| formula | case | method | remark | O K-edge absorption onset at a cross section of 0.25 Mb [eV] | O K-edge absorption centroid position in the 528–548 eV window [eV] | energy of the 1st of 2 peaks in the oxygen K-edge X-ray absorption spectrum [eV] | O K-edge XAS peak position (peak 2 of 2) [eV] |
|---|---|---|---|---|---|---|---|
| amorphous InZnO_x (In/Zn = 1/1) | O atom (neighbours In at 2.08 Å (which has 5 O), In at 2.10 Å (5 O), In at 2.21 Å (6 O), In at 2.29 Å (5 O)), defect-free, quenched sample 3, 1 eV broadening, energy scale calibrated to ZnO's measured peak | r2SCAN with half a core hole | such values missed their lab check; a learned potential made the glass | 531.26 | 538.68 | 533.2 | 537.1 |
| amorphous-phase InGaZnO4 | O atom (of a hydroxyl; neighbours Zn at 2.02 Å (which has 5 O), Zn at 2.08 Å (4 O), In at 2.39 Å (6 O); H at 0.979 Å; 0.98 Å from the defect) at interstitial H (charge +1; as a hydroxyl; nearest metals Zn at 2.4 Å, Zn at 2.5 Å, Zn at 2.5 Å, In at 2.7 Å and Ga at 2.9 Å), 1 eV broadening, energy scale calibrated to ZnO's measured peak | LAK with a full core hole on r2SCAN geometries | such values missed their lab check; a learned potential made the glass | 533.52 | 539.26 | 535.4 | 537.4 |